First-principles data

Q: What does r²SCAN give for Ba23PbSb8B8O24 (space group No. 156)?
A: The net moment is 0.00 μB/atom.

Q: What does r2SCAN+rVV10 give for MgZn3TeS3 (space group Pmn21)?
A: The volume is 22.2 Å³/atom.

Task: estimate the r²SCAN result for Ta2Cu3O8 (space group No. 2).
Answer: energy of formation -1.98 eV/atom

Task: estimate the r²SCAN result for RuBaSi (space group No. 129).
Answer: bulk modulus 25 GPa

Task: estimate the r²SCAN result for BeFeSi (space group No. 107).
Answer: shear modulus 189 GPa and Young's modulus 440 GPa

Task: estimate the r²SCAN result for PbBaSe2 (space group No. 227).
Answer: density 6.31 g/cm³, energy above competing phases 23 meV/atom and cohesive energy 3.99 eV/atom

Task: estimate the r²SCAN result for Sc2BO (space group Cmcm).
Answer: shear modulus 115 GPa and Young's modulus 277 GPa

Task: estimate the r²SCAN result for Bi2SnNi3 (space group No. 194).
Answer: energy of formation -0.01 eV/atom

Task: estimate the PBE0 result for Ti8La2Ca5O24 (space group No. 6).
Answer: theoretical band gap with spin-orbit coupling 4.59 eV, density 4.57 g/cm³ and energy above competing phases 24 meV/atom

Task: estimate the HSE06 result for Zr2Tl4Si3O12 (space group No. 167).
Answer: theoretical least direct gap 3.25 eV and theoretical band gap with spin-orbit coupling 2.95 eV

Task: estimate the r²SCAN result for Sn2AgCuPtSc3Sb (space group No. 156).
Answer: net moment 0.00 μB/atom

Task: estimate the r²SCAN result for ReTi2 (space group No. 139).
Answer: energy of formation -0.32 eV/atom

Q: What does r2SCAN+rVV10 give for a neutral cadmium monovacancy (V_{Cd}) in Zn2Cd5Hg2Te3Se6 (space group No. 5)?
A: The change of the net moment by a vacancy is 0.00 μB.

Q: What does HSE06 give for Pd6AsS (space group No. 5)?
A: The volume is 15.1 Å³/atom.

Task: estimate the r²SCAN result for Au4Ag2Pt3 (space group No. 8).
Answer: volume 16.7 Å³/atom

Q: What does r²SCAN give for Ti2Zr2Hf4N9 (space group No. 71)?
A: The density is 9.24 g/cm³, the cohesive energy is 7.14 eV/atom and the states at Fermi level is 0.248 per eV per atom.

Q: What does r²SCAN give for HfFeSi2 (space group Pbam)?
A: The bulk modulus is 154 GPa.

Task: estimate the r²SCAN result for HfFe6Sn6 (space group P6/mmm).
Answer: bulk modulus 114 GPa

Q: What does r2SCAN+rVV10 give for PaNaO3 (space group No. 161)?
A: The net moment is 0.00 μB/atom.

Q: What does HSE06+D3 give for CdAg2SiTe3Se (space group No. 8)?
A: The theoretical least direct gap is 1.26 eV, the theoretical band gap with spin-orbit coupling is 1.11 eV, the density is 5.96 g/cm³ and the energy above competing phases is 46 meV/atom.

Task: estimate the the study of doping limits (r2SCAN+rVV10, against HSE06's band edges) result for Al2SbAs (space group No. 160).
Answer: p-type doping limit above the valence-band top -0.64 eV and n-type doping limit below the conduction-band bottom -0.50 eV

Task: estimate the HSE06 result for GaMg2AgCaTe5 (space group No. 20).
Answer: theoretical band gap 2.11 eV

Q: What does r2SCAN+rVV10 give for TcSnBi14As8S12 (space group No. 156)?
A: The density is 7.39 g/cm³, the energy above competing phases is 114 meV/atom and the cohesive energy is 3.17 eV/atom.

Task: estimate the HSE06 result for In3Y2LaO9 (space group No. 173).
Answer: energy of formation -2.65 eV/atom

Q: What does r2SCAN+U give for GdCu2O4 (space group C2/c)?
A: The bulk modulus is 170 GPa.

Q: What does r²SCAN give for the (0001) face of ZnIrCo6Mg3P6 (space group No. 166) (remark: on (0001), C next to Ir, O to Ir and Mg)?
A: The barrier to splitting gaseous CO2 in r2SCAN is 0.28 eV, the barrier to splitting adsorbed CO2 in r2SCAN is 1.15 eV, the transition-state energy for splitting CO2 in r2SCAN is 0.28 eV and the energy of CO2's fragments side by side in r2SCAN is -0.11 eV.

Task: estimate the r²SCAN result for Ga2CaSb2 (space group No. 166).
Answer: shear modulus 31 GPa and Young's modulus 76 GPa

Q: What does r²SCAN give for Ni2AcAs2 (space group No. 11)?
A: The volume is 18.5 Å³/atom.

Task: estimate the r²SCAN result for Ti3MgC2N2 (space group No. 139).
Answer: shear modulus 195 GPa and Young's modulus 463 GPa

Task: estimate the r²SCAN result for Ir3AsP (space group I4/mmm).
Answer: bulk modulus 128 GPa

Q: What does r2SCAN+rVV10 give for the (11-20) face of BiIn2 (space group No. 194)?
A: The work function is 4.00 eV.

Task: estimate the r²SCAN result for the (201) face of Mo7CrTlRb7Sb8O48 (space group No. 8) (another cut, no spin) (remark: perhaps lowered by a distortion).
Answer: surface energy 0.89 J/m2